* TaN(100) (cubic, clean, distorted), surface Ta atom (bonded to 5 N, and to F of the adsorbate; 0.6 Å below the adsorbate-free surface's top heavy atom; one of 3 alike) beside intact adsorbed WF6, coverage 0.65 per nm²: RPBE ΔSCF on r²SCAN+rVV10 geometries (remark: its lab check passed, but had no case like this; the thin slab distorts; the surface is metastable, as it has a lower form; a lower magnetic state wasn't used; the slab is probably too thin, so it may be 0.4 eV off; its calibration, in a metal, may not carry over; a bond of the surface opens) Ta 4f7/2 core-level binding energy (CLBE, Fermi-level reference, aligned to one measured peak) 23.97 eV